Simulation summary

Task: estimate the PET-OMAD-S+D3(BJ) (machine-learned potential) result for MoWS2Se2 (space group No. 187) (1 + 1 superlattice).
Answer: elastic stiffness constant C44 29.11 GPa, highest phonon frequency at q = 0 for the cell used in the calculation 452.5 1/cm and isotropic Poisson ratio (VRH) 0.230